Task: estimate the ωB97M-V/SMD//B3LYP-D4 with no outer waters result for aqueous [Ti(H3SiO4)(H2O)5]²⁺ (octahedral, doublet, ligand bound by 1 O, protonated at O ×3; ligand, in any protonation state: silicate).
Answer: IAO charge on Ti 1.44 e, partial charge of the coordinated H₃SiO₄ group in the intrinsic atomic orbital basis -0.39 e, average IAO charge per water ligand 0.19 e, net atomic charge of the most positive H from IAO population analysis 0.446 e and net spin population (α − β) on Ti 1.00